DFT results

According to DFT-r2SCAN, orthorhombic Pd6Si (Cmcm) has a volume per atom of 14.8 Å³ per atom.